K4HfSe4 (P42/nmc)
functional: r2SCAN+rVV10
E_form: -1.50 eV per atom

Rb3Nd2TbS6 (C2/m)
functional: r2SCAN+rVV10
E_form: -2.15 eV per atom

CuMgPdY (F-43m, #216)
functional: r²SCAN
E_form: -0.47 eV per atom

Sr8PtBi5 (I-4)
functional: r2SCAN+rVV10
E_form: -1.03 eV per atom